Simulation summary

wurtzite AlN, substitutional Zr impurity at the Al site paired with a substitutional Hf impurity at the Al site, charge 0, spin 1, about Cs symmetry, nucleus: Al with 4 N at 1.82 to 1.90 Å, 3.22 Å from the atom with the most spin, mean of 2 alike / DD-PBE0 on HSE06 geometries (remark: the ground state is unsure; the isotropic part lacks core polarization) / ²⁷Al isotropic hyperfine coupling constant 15.0 MHz / ²⁷Al anisotropic hyperfine constant b (A∥ = a + 2b) 1.00 MHz